DFT results

According to PET-OMAD-S (machine-learned potential), Ta2Zr2C3Si (No. 160) has a cell volume per atom of 13.3 Å³ per atom.